DFT results

F6 Ge1 K2 in P63mc
functional: DFT-r2SCAN
pressure derivative of the band gap: 88.9 meV/GPa
theoretical dE_g/d ln V: -2.54 eV
theoretical change in the smallest direct energy gap per unit volumetric strain: -2.54 eV
hydrostatic bulk modulus: 28.5 GPa

Cr1 O3 in Ama2
functional: r2SCAN+rVV10
pressure derivative of the band gap: -101 meV/GPa
theoretical dE_g/d ln V: 1.97 eV
theoretical change in the smallest direct energy gap per unit volumetric strain: 1.98 eV
hydrostatic bulk modulus: 19.5 GPa

C1 Mg4 N4 in Pnma
functional: DFT-r2SCAN
pressure derivative of the band gap: 29.8 meV/GPa
theoretical dE_g/d ln V: -3.11 eV
theoretical change in the smallest direct energy gap per unit volumetric strain: -3.11 eV
hydrostatic bulk modulus: 104 GPa

B6 Gd1 H24 K3 in P21/c
functional: DFT-r2SCAN
pressure derivative of the band gap: -2.8 meV/GPa
theoretical dE_g/d ln V: 0.04 eV
theoretical change in the smallest direct energy gap per unit volumetric strain: -0.04 eV
log-log slope of magnetic moment versus volume: 0.00
hydrostatic bulk modulus: 13.7 GPa

Cr5 Rb1 S8 in C2/m
functional: DFT-r2SCAN
pressure derivative of the band gap: -44.1 meV/GPa
theoretical dE_g/d ln V: 2.71 eV
theoretical change in the smallest direct energy gap per unit volumetric strain: 2.82 eV
log-log slope of magnetic moment versus volume: 0.37
hydrostatic bulk modulus: 61.5 GPa

C20H24Cl2N8Ru in I4
functional: r2SCAN+rVV10
pressure derivative of the band gap: -66.5 meV/GPa
theoretical dE_g/d ln V: 0.76 eV
theoretical change in the smallest direct energy gap per unit volumetric strain: 0.76 eV
hydrostatic bulk modulus: 11.4 GPa

CaAl2S4 in Fddd
functional: DFT-r2SCAN
pressure derivative of the band gap: -43.5 meV/GPa
theoretical dE_g/d ln V: 2.02 eV
theoretical change in the smallest direct energy gap per unit volumetric strain: 1.74 eV
hydrostatic bulk modulus: 46.4 GPa

ordered Sr0.8Ca0.2Se in I4/mmm
functional: r2SCAN+rVV10
pressure derivative of the band gap: -46.2 meV/GPa
theoretical dE_g/d ln V: 2.21 eV
theoretical change in the smallest direct energy gap per unit volumetric strain: 2.12 eV
hydrostatic bulk modulus: 47.8 GPa

C7H10N2O2 in P-1
functional: r2SCAN+rVV10
pressure derivative of the band gap: -87.2 meV/GPa
theoretical dE_g/d ln V: 1.17 eV
theoretical change in the smallest direct energy gap per unit volumetric strain: 0.99 eV
hydrostatic bulk modulus: 13.4 GPa

O6 Se2 Sn1 in Pa-3
functional: DFT-r2SCAN
pressure derivative of the band gap: 126 meV/GPa
theoretical dE_g/d ln V: -5.17 eV
hydrostatic bulk modulus: 41.2 GPa

Ca3FeRhO6 in R-3c
functional: r2SCAN+U
pressure derivative of the band gap: 3.2 meV/GPa
theoretical dE_g/d ln V: -0.43 eV
theoretical change in the smallest direct energy gap per unit volumetric strain: -0.43 eV
log-log slope of magnetic moment versus volume: 0.04
hydrostatic bulk modulus: 136 GPa

Ag3 F7 Mn1 in Cm
functional: r2SCAN+U
pressure derivative of the band gap: 4.8 meV/GPa
theoretical dE_g/d ln V: -0.26 eV
theoretical change in the smallest direct energy gap per unit volumetric strain: 0.41 eV
log-log slope of magnetic moment versus volume: 0.01
hydrostatic bulk modulus: 55.1 GPa

C3HAg2N3O3 in C2/c
functional: r2SCAN+rVV10
pressure derivative of the band gap: -29.6 meV/GPa
theoretical dE_g/d ln V: 1.10 eV
theoretical change in the smallest direct energy gap per unit volumetric strain: 1.09 eV
hydrostatic bulk modulus: 37.2 GPa

MgPdF6 in P-31c
functional: DFT-r2SCAN
pressure derivative of the band gap: 23.0 meV/GPa
theoretical dE_g/d ln V: -1.11 eV
theoretical change in the smallest direct energy gap per unit volumetric strain: -1.11 eV
hydrostatic bulk modulus: 48.4 GPa

Co1 Ga1 Mn1 Ta1 in F-43m
functional: DFT-r2SCAN
pressure derivative of the band gap: 2.8 meV/GPa
theoretical dE_g/d ln V: -0.66 eV
theoretical change in the smallest direct energy gap per unit volumetric strain: -0.02 eV
hydrostatic bulk modulus: 233 GPa

As2 Ba2 Zn1 in Ibam
functional: r2SCAN+rVV10
pressure derivative of the band gap: -51.8 meV/GPa
theoretical dE_g/d ln V: 2.24 eV
theoretical change in the smallest direct energy gap per unit volumetric strain: 1.91 eV
hydrostatic bulk modulus: 43.3 GPa

H4 Mg1 Rb2 in Pnma
functional: DFT-r2SCAN
pressure derivative of the band gap: 70.1 meV/GPa
theoretical dE_g/d ln V: -0.95 eV
theoretical change in the smallest direct energy gap per unit volumetric strain: -0.45 eV
hydrostatic bulk modulus: 13.6 GPa

B6 Sb1 in R-3m
functional: DFT-r2SCAN
pressure derivative of the band gap: 23.6 meV/GPa
theoretical dE_g/d ln V: -3.91 eV
theoretical change in the smallest direct energy gap per unit volumetric strain: -5.59 eV
hydrostatic bulk modulus: 166 GPa

Mg1 S14 Si2 Y6 in P3
functional: DFT-r2SCAN
pressure derivative of the band gap: -39.3 meV/GPa
theoretical dE_g/d ln V: 2.82 eV
theoretical change in the smallest direct energy gap per unit volumetric strain: 2.03 eV
hydrostatic bulk modulus: 71.8 GPa

In1 O9 V3 in C2/c
functional: DFT-r2SCAN
pressure derivative of the band gap: -2.9 meV/GPa
theoretical dE_g/d ln V: 0.09 eV
theoretical change in the smallest direct energy gap per unit volumetric strain: -0.59 eV
hydrostatic bulk modulus: 31.3 GPa

C4H9NaO7 in P-1
functional: r2SCAN+rVV10
pressure derivative of the band gap: -38.7 meV/GPa
theoretical dE_g/d ln V: 0.75 eV
theoretical change in the smallest direct energy gap per unit volumetric strain: 0.89 eV
hydrostatic bulk modulus: 19.3 GPa

Cu1 F6 Fe1 in Fm-3m
functional: r2SCAN+U
pressure derivative of the band gap: 16.5 meV/GPa
theoretical dE_g/d ln V: -1.90 eV
log-log slope of magnetic moment versus volume: 0.11
hydrostatic bulk modulus: 115 GPa

C34H42Cl2N2 in P-1
functional: r2SCAN+rVV10
pressure derivative of the band gap: -20.7 meV/GPa
theoretical dE_g/d ln V: 0.24 eV
theoretical change in the smallest direct energy gap per unit volumetric strain: 0.12 eV
hydrostatic bulk modulus: 11.4 GPa

InNbF6 in R-3
functional: DFT-r2SCAN
pressure derivative of the band gap: -295 meV/GPa
theoretical dE_g/d ln V: 2.11 eV
theoretical change in the smallest direct energy gap per unit volumetric strain: 2.11 eV
hydrostatic bulk modulus: 7.2 GPa

Bi1 La1 O6 Sr2 in R-3
functional: DFT-r2SCAN
pressure derivative of the band gap: 53.4 meV/GPa
theoretical dE_g/d ln V: -5.76 eV
theoretical change in the smallest direct energy gap per unit volumetric strain: -6.72 eV
hydrostatic bulk modulus: 108 GPa

CsLaTe4 in P4/nbm
functional: r2SCAN+rVV10
pressure derivative of the band gap: -26.0 meV/GPa
theoretical dE_g/d ln V: 0.71 eV
hydrostatic bulk modulus: 27.2 GPa

δ-Al(OH)3
functional: DFT-r2SCAN
pressure derivative of the band gap: 75.6 meV/GPa
theoretical dE_g/d ln V: -7.52 eV
theoretical change in the smallest direct energy gap per unit volumetric strain: -7.78 eV
hydrostatic bulk modulus: 99.5 GPa
observed: Al(OH)3 (phase not stated): bulk modulus 49 GPa

C8H8Br2N2O3 in Cc
functional: r2SCAN+rVV10
pressure derivative of the band gap: -111 meV/GPa
theoretical dE_g/d ln V: 1.56 eV
theoretical change in the smallest direct energy gap per unit volumetric strain: 1.43 eV
hydrostatic bulk modulus: 14.1 GPa

Cs1 S2 Tm1 in P63/mmc
functional: r2SCAN+rVV10
remark: 4f levels left out
pressure derivative of the band gap: -38.8 meV/GPa
theoretical dE_g/d ln V: 1.94 eV
hydrostatic bulk modulus: 50.0 GPa

Ag3 Bi3 S8 Ti1 in R-3m
functional: DFT-r2SCAN
pressure derivative of the band gap: -53.0 meV/GPa
theoretical dE_g/d ln V: 3.13 eV
theoretical change in the smallest direct energy gap per unit volumetric strain: 3.12 eV
hydrostatic bulk modulus: 59.0 GPa

MnZrO3 in R-3
functional: r2SCAN+U
pressure derivative of the band gap: -31.8 meV/GPa
theoretical dE_g/d ln V: 4.81 eV
theoretical change in the smallest direct energy gap per unit volumetric strain: 4.82 eV
log-log slope of magnetic moment versus volume: 0.10
hydrostatic bulk modulus: 151 GPa

O5 Pd1 Sr1 Y2 in P4/mbm
functional: DFT-r2SCAN
pressure derivative of the band gap: 19.0 meV/GPa
theoretical dE_g/d ln V: -2.72 eV
theoretical change in the smallest direct energy gap per unit volumetric strain: -3.04 eV
hydrostatic bulk modulus: 144 GPa